pristine RuAl(110), surface Ru atom (bonded to 6 Al and 4 Ru, and to B and Cl of the adsorbate; 0.1 Å above the adsorbate-free surface's top heavy atom; one of 2 alike) beside reacted BCl3 (split into BCl2 (on Ru) and Cl (on Al and Ru)), coverage 1.00 per nm² by r²SCAN on r²SCAN+rVV10 geometries (remark: other products may be lower) -> ground-state q_Bader(Ru) -1.49 e, atoms-in-molecules (AIM) charge on Ru with the core vacancy present and its charge counted -1.39 e